According to ωB97M-V//ωB97X-D3(BJ), the MoCl2⁺ + O dissociation pathway of isolated MoOCl2⁺ (remark: not checked against measurements) has a dissociation energy at 0 K of 5.87 eV. According to harmonic transition-state theory on RPBE//rev-vdW-DF2, the reaction BBB* → B2* + B* on Si-terminated tetragonal MoSi2(112) (remark: the saddle has no imaginary mode on a rigid slab; the surface itself rearranges; the barrier may be too low, as DFT didn't follow the whole path) has a lg(k_fwd/s⁻¹) at 200 °C of 0.9, a lg(k_fwd/s⁻¹) at 300 °C of 3.0 and a lg(k_fwd/s⁻¹) at 400 °C of 4.4. According to RPBE//rev-vdW-DF2, the reaction Al(iPr-amd)I2* → AlI2* + iPr-amd* on Al-terminated θ-CuAl2(001) (iPr-amd: N,N'-diisopropylacetamidinate) (remark: the saddle has no imaginary mode on a rigid slab; the surface itself rearranges; further bonds break past the saddle) has an apparent activation barrier, referenced to the gas-phase reactant of 2.17 eV. According to r²SCAN+rVV10//rev-vdW-DF2, the reaction Ru(Cp)* + H* → Ru* + CpH* on Ru(10-15) (remark: the same calculation in rev-vdW-DF2 missed its lab check; the saddle is only one stage's, and another may be higher; the barrier may be far too high, as the path may not begin at the reactant's lowest pose; DFT didn't follow the whole path) has an Ea relative to separately adsorbed reactants of 1.75 eV.